Computed values

Formula; Space group; Case; Method; Remark; Result
ordered Zr₀.₅Ti₀.₅N; P6̄m2; (112̄0) slab, 7.6 Å film; DFT-LDA; -; work function Φ 3.75 eV
MoIr; P6̄m2; (112̄0) slab, 5.5 Å film; DFT (PBEsol); -; density of electronic states g(E) within roughly 0.2 eV on either side of the Fermi level 1.136 states/eV per atom
YTaO4; P21/c; (010) surface, 7.4 Å film; DFT (PBE); -; γ_surf 0.98 J/m^2
K₂BiSbO₆; R3; -; PBEsol+D3; -; electron effective mass m* 0.53 mₑ
ordered Sn₀.₅Ge₀.₂₅Si₀.₂₅O₂; C2/m; neutral Ge-on-Sn antisite defect, 36-atom cell, from the pure elements; rSCAN; doubtful: it includes the strain energy of another functional's geometry; formation energy E_f 0.26 eV
magnesite (MgCO₃); R3̄c; substitutional Cd impurity at the Mg site, 1 in 8; HSE06@PBE; -; "calculated largest spacing between adjacent energy levels near the Fermi level 6.807 eV; calculated ε(lowest unoccupied) − ε(highest occupied) 6.807 eV"
Hf₂TiCN₂; P3̄m1; (101̄0) slab, 8.3 Å film; MS2; doubtful: it includes the strain energy of another functional's geometry; γ_surf 2.98 J/m^2
ordered Cs₂Sn₀.₅Ge₀.₅Cl₆; R3̄m; -; r2SCAN+D3(BJ)-ATM; doubtful; hole effective mass m_h* harmonically averaged over directions 2.274 mₑ